Computed values

Bi₄Ag₃S₈ (space group C2/m) was studied in r²SCAN, where its plasma frequency ω_p equals 2.19 eV, its root-mean-square Fermi velocity equals 3.77 ×10⁵ m/s, its product of electrical resistivity ρ and carrier mean free path λ equals 40.2 ×10⁻¹⁶ Ω m², its ħω_p,min equals 1.91 eV, its ħω_p (max) equals 2.40 eV and its resistivity–mean free path product along the best axis equals 35.0 ×10⁻¹⁶ Ω m².